Simulation summary

compound & space group & functional & result \\
\hline
C₁₄H₁₄Cl₂N₂O₄Zn & C2/c, No. 15 & r2SCAN+rVV10 & electron density of states mass 2.7 m_e; effective density of conduction states at 300 K 1.1e+20 per cm³; distance to the next conduction band 0.00 eV; hole mass 3.3 m_e; hole density of states mass 5.6 m_e; effective density of valence states at 300 K 3.3e+20 per cm³ \\
Co₂NiZn & P4mm, No. 99 & r²SCAN & states at the Fermi level 0.62 per eV per atom \\
C₁₃H₁₄N₂O₃S & P1̄, No. 2 & r2SCAN+rVV10 & mean Bader charge (C) 0.34 e; mean Bader charge (H) 0.13 e; mean Bader charge (O) -1.20 e; mean Bader charge (N) -1.32 e; mean Bader charge (S) -0.05 e \\
La₉InAl₂ & P4/mmm, No. 123 & r²SCAN & field gradient Vzz (In) 1.56 ×10²¹ V/m²; field gradient's asymmetry (In) 0.00; quadrupole coupling size (In) 29.1 MHz; highest NQR line (In) 4.84 MHz; field gradient Vzz (Al) -0.12 ×10²¹ V/m²; field gradient's asymmetry (Al) 0.00 \\